First-principles data

With DFT-r2SCAN, we obtain for Fr2TlF4 (I4/mmm) a mean Bader charge on francium atoms of 0.92 e, a mean Bader charge on thallium atoms of 1.35 e and a mean Bader charge on fluorine atoms of -0.80 e.
With DFT-r2SCAN, we obtain for tetragonal PdPt4Cu (P4/mmm, no. 123) a mean Bader charge on palladium atoms of 0.14 e, a mean Bader charge on platinum atoms of -0.14 e and a mean Bader charge on copper atoms of 0.41 e.
Calculations on Ba2Au4InGe3 (P-4m2) with DFT-r2SCAN yield a mean Bader charge on barium atoms of 1.32 e, a mean Bader charge on gold atoms of -0.82 e, a mean Bader charge on indium atoms of 0.47 e and a mean Bader charge on germanium atoms of 0.06 e.
With r2SCAN+rVV10, we obtain for triclinic C17H16F2O2 (P-1, no. 2) a mean Bader charge on carbon atoms of 0.15 e, a mean Bader charge on hydrogen atoms of 0.08 e, a mean Bader charge on oxygen atoms of -1.25 e and a mean Bader charge on fluorine atoms of -0.69 e.
With DFT-r2SCAN, we obtain for cubic MgFe5 (F-43m, no. 216) a mean Bader charge on magnesium atoms of 1.59 e and a mean Bader charge on iron atoms of -0.32 e.
With DFT-r2SCAN, we obtain for orthorhombic CoNiP2 (Pmc21, no. 26) a mean Bader charge on cobalt atoms of 0.27 e, a mean Bader charge on nickel atoms of 0.25 e and a mean Bader charge on phosphorus atoms of -0.26 e.
Calculations on tetragonal Ti4Nb4Zn (I4/mmm, no. 139) with DFT-r2SCAN yield a mean Bader charge on titanium atoms of 0.76 e, a mean Bader charge on niobium atoms of -0.48 e and a mean Bader charge on zinc atoms of -1.13 e.
With DFT-r2SCAN, we obtain for monoclinic Ba6Sc2Al4O15 (P2/c, no. 13) a mean Bader charge on barium atoms of 1.56 e, a mean Bader charge on scandium atoms of 2.11 e, a mean Bader charge on aluminum atoms of 2.54 e and a mean Bader charge on oxygen atoms of -1.58 e.